Co_4 supported on non-terminated Si(100) with a p(2×2) buckled-dimer structure, lowest form found, unreacted with the surface; GGA-PBEsol (remark: the same calculation in r2SCAN+rVV10 missed its lab check; an atom lies within the surface; rests on an intact structure that is metastable against reacting with the surface; its magnetic state differs between methods; the flat form isn't level); energy per atom relative to the bulk metal 0.12 eV